Computed values

DFT (r2SCAN) predicts that SrMnIrO6 [P-31c] has a mass per unit volume of 5.99 g/cm3, a decomposition energy (negative if stable) of -20 meV atom⁻¹ and an atomisation energy per atom of 5.04 eV atom⁻¹.
r²SCAN+rVV10 gives Ni₃CaO₆ [Cmcm] a computed band gap Eg of 0.49 eV.
DFT (r2SCAN) predicts that RuMoAs₂ [P2₁/m] has a net spin moment of 0.00 μB/atom.
DFT (r2SCAN) gives Ca2La2Sn3 [I213] a ΔEf of -0.75 eV atom⁻¹.